crystal; space group; functional; result
Ba3MgTc2O9; P-3m1; r2SCAN meta-GGA; "mean Bader basin volume (Ba) 20.7 Å³; mean Bader basin volume (Mg) 4.7 Å³; mean Bader basin volume (Tc) 9.6 Å³; mean Bader basin volume (O) 12.3 Å³"
ZrRhPdIn; F-43m; r2SCAN meta-GGA; "mean Bader basin volume (Zr) 13.3 Å³; mean Bader basin volume (Rh) 20.4 Å³; mean Bader basin volume (Pd) 19.2 Å³; mean Bader basin volume (In) 16.8 Å³"
HfZr₂Ru₅B₂; P4/mbm; r2SCAN meta-GGA; "mean Bader basin volume (Hf) 12.4 Å³; mean Bader basin volume (Zr) 12.7 Å³; mean Bader basin volume (Ru) 17.4 Å³; mean Bader basin volume (B) 7.9 Å³"
Sc₁₁Pd₄In₉; Cmmm; r2SCAN meta-GGA; "mean Bader basin volume (Sc) 12.5 Å³; mean Bader basin volume (Pd) 24.9 Å³; mean Bader basin volume (In) 29.4 Å³"
La₂RuSe; P4mm; r2SCAN+rVV10; "mean Bader basin volume (La) 23.3 Å³; mean Bader basin volume (Ru) 32.4 Å³; mean Bader basin volume (Se) 31.5 Å³"
Hf₂TiC₂; Pmmn; r2SCAN meta-GGA; "mean Bader basin volume (Hf) 13.5 Å³; mean Bader basin volume (Ti) 15.1 Å³; mean Bader basin volume (C) 14.1 Å³"
Sc6Cu2O; P21/c; r2SCAN meta-GGA; "mean Bader basin volume (Sc) 13.4 Å³; mean Bader basin volume (Cu) 32.7 Å³; mean Bader basin volume (O) 12.4 Å³"
LaPdAu₂; Cmcm; r2SCAN meta-GGA; "mean Bader basin volume (La) 20.7 Å³; mean Bader basin volume (Pd) 18.2 Å³; mean Bader basin volume (Au) 23.2 Å³"
Ge₂VI₆; C2/m; r2SCAN+U+rVV10; "mean Bader basin volume (Ge) 19.0 Å³; mean Bader basin volume (V) 13.6 Å³; mean Bader basin volume (I) 43.5 Å³"
Tl4SnS4; P21/c; r2SCAN+rVV10; "mean Bader basin volume (Tl) 29.2 Å³; mean Bader basin volume (Sn) 18.1 Å³; mean Bader basin volume (S) 29.8 Å³"
CaNi₂O₄; P-1; r2SCAN+U; "mean Bader basin volume (Ca) 11.7 Å³; mean Bader basin volume (Ni) 7.8 Å³; mean Bader basin volume (O) 13.0 Å³"
Sr2Pd5Zn5; Pmmm; r2SCAN meta-GGA; "mean Bader basin volume (Sr) 18.4 Å³; mean Bader basin volume (Pd) 20.5 Å³; mean Bader basin volume (Zn) 16.0 Å³"